Computed values

NaFe₂Mo₂O₈(OH)·H₂O [Cm] was studied in r2SCAN+U, where its closest O–H contact distance equals 0.98 Å, its closest Mo–O contact distance equals 1.73 Å, its closest Fe–O contact distance equals 2.05 Å and its closest Na–O contact distance equals 2.45 Å. Within r2SCAN+rVV10, AsGaSr₂Te₅ [Cmc2₁] is found to have a closest Ga–Te contact distance of 2.59 Å, a closest As–Te contact distance of 2.68 Å and a closest Sr–Te contact distance of 3.32 Å. Within r2SCAN+rVV10, AgCl₅CsLa [C2/c] is found to have a closest Ag–Cl contact distance of 2.59 Å, a closest La–Cl contact distance of 2.77 Å and a closest Cs–Cl contact distance of 3.39 Å. AgBaPuS₃ [Cmcm] was studied in r2SCAN+rVV10, where its closest Ag–S contact distance equals 2.50 Å, its closest Pu–S contact distance equals 2.82 Å and its closest Ba–S contact distance equals 3.11 Å. Within r2SCAN+rVV10, AuRb₃Te [P2₁/m] is found to have an Au–Au nearest-neighbor distance of 2.84 Å, a closest Rb–Au contact distance of 3.32 Å and a closest Rb–Te contact distance of 3.57 Å. Within r2SCAN, AsCs₂F₅O [I4mm] is found to have a closest As–O contact distance of 1.66 Å, a closest As–F contact distance of 1.81 Å and a closest Cs–O contact distance of 3.17 Å. Within r2SCAN, Eu2Be2GeO7 [P-421m] is found to have a closest Be–O contact distance of 1.57 Å, a closest Ge–O contact distance of 1.75 Å and a closest Eu–O contact distance of 2.31 Å. Within r2SCAN, F₁₂K₄NaZn₃ [Im-3m] is found to have a closest Zn–F contact distance of 1.89 Å, a closest Na–F contact distance of 2.19 Å and a closest K–F contact distance of 2.89 Å. Li₄Pd₃ [I4/mmm] was studied in r2SCAN, where its closest Li–Pd contact distance equals 2.54 Å. Within r2SCAN, In₂NZr₄ [I4₁/amd] is found to have a closest Zr–N contact distance of 2.21 Å and a closest Zr–In contact distance of 3.12 Å. Within r2SCAN, ZrNbCr [Imma] is found to have a Cr–Cr nearest-neighbor distance of 2.68 Å, a closest Nb–Cr contact distance of 2.69 Å and a closest Zr–Cr contact distance of 3.12 Å. Within r2SCAN, CuNiSc [Cmcm] is found to have a closest Ni–Cu contact distance of 2.46 Å and a closest Sc–Ni contact distance of 2.58 Å. Au₂Ba₈PPd [P2/m] was studied in r2SCAN, where its closest Ba–P contact distance equals 3.16 Å, its closest Ba–Pd contact distance equals 3.19 Å and its closest Ba–Au contact distance equals 3.28 Å. ClK₅O₂ [I4/mcm] was studied in r2SCAN, where its closest K–O contact distance equals 2.55 Å and its closest K–Cl contact distance equals 3.36 Å. Within r2SCAN, Cu5Zn4Ga [P4/mmm] is found to have a closest Cu–Zn contact distance of 2.52 Å and a closest Cu–Ga contact distance of 2.56 Å. Cs₃P₅S₁₈Zr₂ [Cc] was studied in r2SCAN+rVV10, where its closest P–S contact distance equals 1.96 Å, its closest Zr–S contact distance equals 2.58 Å and its closest Cs–S contact distance equals 3.50 Å. C₃₀H₂₆F₈S₂ [P-1] was studied in r2SCAN+rVV10, where its closest C–H contact distance equals 1.08 Å, its closest C–F contact distance equals 1.33 Å, its C–C nearest-neighbor distance equals 1.38 Å and its closest C–S contact distance equals 1.72 Å. V2MoMn [Fm-3m] was studied in r2SCAN, where its closest V–Mn contact distance equals 2.61 Å and its closest V–Mo contact distance equals 2.61 Å. Within r2SCAN+rVV10, BrCaCs₂I₃ [Immm] is found to have a closest Ca–Br contact distance of 2.82 Å, a closest Ca–I contact distance of 3.02 Å and a closest Cs–I contact distance of 3.78 Å. CsHSn [P2₁/m] was studied in r2SCAN+rVV10, where its closest Sn–H contact distance equals 1.80 Å and its closest Cs–H contact distance equals 2.95 Å. Cl₁₄KZr [P1] was studied in r2SCAN+rVV10, where its Cl–Cl nearest-neighbor distance equals 2.02 Å, its closest Zr–Cl contact distance equals 2.34 Å and its closest K–Cl contact distance equals 3.11 Å. Ag₃Bi₄La₃ [I-43d] was studied in r2SCAN+rVV10, where its closest Ag–Bi contact distance equals 2.90 Å and its closest La–Ag contact distance equals 3.17 Å. AsGe₃Ir₄La₂ [P-4m2] was studied in r2SCAN, where its closest Ir–As contact distance equals 2.48 Å, its closest Ir–Ge contact distance equals 2.48 Å and its closest La–Ge contact distance equals 3.25 Å. Sr2Pd3AuSi4 [P-4m2] was studied in r2SCAN, where its Si–Si nearest-neighbor distance equals 2.46 Å, its closest Pd–Si contact distance equals 2.48 Å, its closest Au–Si contact distance equals 2.54 Å and its closest Sr–Pd contact distance equals 3.29 Å.